Calculated properties

compound & system & theory & remark & bond-projected interatomic force constant in Cartesian coordinates [eV/Å²] \\
\hline
a-InGaZnO4 with 6.9 surface OH sites per nm² & band of the In-O stretch of O bonded to Al, Ga and In (mixed with the bend of OH bonded to Al and In; one mode per cell) at the reacting site before the step O-H* + O-AlMe2* → (O)2AlMe* + CH4 (earlier: AlMe3 monomer binds at O-H and loses Me as CH4), 1.2 nm² cell & r²SCAN+rVV10 & one small patch, and a learned potential made the glass; noisy force constants & 7.2 \\